First-principles data

TiNbAu intermetallic (space group P-3m1)
functional: PBEsol
remark: without LO-TO splitting
highest phonon wavenumber at q = 0 (without LO–TO splitting): 277 cm^-1